formula	system	method	remark	F 1s binding energy shift relative to F bonded to Ge in gas-phase GeF4 [eV]
SiO2 (amorphous, 4.1 surface OH per nm²)	F atom (in F2Ge; bonded to Ge; one of 2 alike) of the adsorbed product of the step O-H* + O-GeF3* → (O)2GeF2* + HF (earlier: GeF4 binds at O-H and loses F as HF), surface coverage 0.69 nm⁻²	HSE06 ΔSCF on r2SCAN+rVV10 geometries	not checked against measurements; one small patch, and a learned potential made the glass; the surface is metastable, as it has a lower form; the product may have lower forms	-1.08